{"formula": "polar orthorhombic (Pca21) Hf0.5Zr0.5O2 with Zn on 3.12% of the cation sites and compensating vacancies on 1.56% of the O sites", "case": "(001) film at -2% biaxial strain, one quasi-random Zr16Hf15ZnO63 cell, single domain, axis 1 the long one and 3 along the polarization as counted from fluorite", "xc": "DFT-r2SCAN", "remark": "not checked against measurements", "e33 [C/m²]": -0.61, "e31 [C/m²]": -0.96, "e32 [C/m²]": -1.78, "e15 [C/m²]": -0.08, "e24 [C/m²]": 0.78}
{"formula": "wurtzite AlN co-doped with Mg (8.33% of cation sites) and Hf (8.33% of cation sites)", "case": "(0001) monodomain film, in-plane biaxial strain -3%, a single quasi-random Al40Mg4Hf4N48 configuration", "xc": "r2SCAN+rVV10", "remark": "not checked against measurements", "e33 [C/m²]": 1.29, "e31 [C/m²]": -0.81, "e15 [C/m²]": -0.55, "e31,eff of a substrate-clamped thin film [C/m²]": -1.21}
{"formula": "polar orthorhombic (Pca21) ZrO2 with Cr on 18.8% of the cation sites and compensating vacancies on 4.69% of the O sites", "case": "stress-free, one quasi-random Zr26Cr6O61 cell, single domain, axis 1 the long one and 3 along the polarization as counted from fluorite", "xc": "DFT-HSE06", "remark": "not checked against measurements; the polar phase is strongly distorted", "e33 [C/m²]": -1.59, "e31 [C/m²]": -0.85, "e32 [C/m²]": -0.79, "e15 [C/m²]": -0.08, "e24 [C/m²]": 0.43}
{"formula": "GaN (wurtzite), Y content 16.7% of cation sites", "case": "(0001) monodomain film, in-plane biaxial strain +2%, a single quasi-random Ga40Y8N48 configuration", "xc": "DFT-r2SCAN", "remark": "not checked against measurements", "e33 [C/m²]": 1.67, "e31 [C/m²]": -0.39, "e15 [C/m²]": -0.20, "e31,eff of a substrate-clamped thin film [C/m²]": -1.05}
{"formula": "wurtzite AlN doped with Zr (6.25% of cation sites), charge-compensated by cation vacancies (2.08% of cation sites)", "case": "(0001) monodomain film, in-plane biaxial strain -1%, a single quasi-random Al44Zr3N48 configuration", "xc": "DFT (LDA)", "remark": "not checked against measurements", "e33 [C/m²]": 2.13, "e31 [C/m²]": -0.74, "e15 [C/m²]": -0.40, "e31,eff of a substrate-clamped thin film [C/m²]": -1.52}
{"formula": "polar orthorhombic ZrO2 (space group 29) with cation-site In at 6.25% and compensating O vacancies on 1.56% of the O sublattice", "case": "ε_biax = +2%, (001) film, one Zr30In2O63 SQS, monodomain, axes: 1 long, 3 along P (P = 0 in fluorite)", "xc": "r2SCAN+rVV10", "remark": "not checked against measurements", "e33 [C/m²]": -1.97, "e31 [C/m²]": -2.72, "e32 [C/m²]": -1.91, "e15 [C/m²]": -0.41, "e24 [C/m²]": 0.56}
{"formula": "polar orthorhombic (Pca21) Hf0.5Zr0.5O2 with N on 3.12% of the anion sites and compensating vacancies on 1.56% of the O sites", "case": "ε_biax = +2%, (001) film, one Hf16Zr16O61N2 SQS, monodomain, axes: 1 long, 3 along P (P = 0 in fluorite)", "xc": "r2SCAN+rVV10", "remark": "not checked against measurements", "e33 [C/m²]": -1.77, "e31 [C/m²]": -2.55, "e32 [C/m²]": -1.73, "e15 [C/m²]": -0.47, "e24 [C/m²]": 0.50}
{"formula": "Hf0.5Zr0.5O2 in the polar orthorhombic Pca2_1 phase", "case": "zero stress, single Hf16Zr16O64 SQS, single domain, axis 1 ∥ long axis, axis 3 ∥ P (fluorite reference)", "xc": "DFT-PBEsol", "remark": "not checked against measurements", "e33 [C/m²]": -1.44, "e31 [C/m²]": -1.54, "e32 [C/m²]": -1.58, "e15 [C/m²]": -0.24, "e24 [C/m²]": 0.73}